Calculated properties

formula & space group & method & remark & energy of mixing ΔE_mix (reference states: Ir4Cd3Si and Ir4Mg3Si, both in space group I4/mmm) [meV/atom] \\
\hline
Ir4MgCd2Si & Amm2 & LDA & doubtful: it includes the strain energy of another functional's geometry & -13.08 \\
Ir4Mg2CdSi & Fmm2 & LDA & doubtful: it includes the strain energy of another functional's geometry & -30.35 \\
Ir8Mg5CdSi2 & Amm2 & r2SCAN+SOC & doubtful: it includes the strain energy of another functional's geometry & -9.133 \\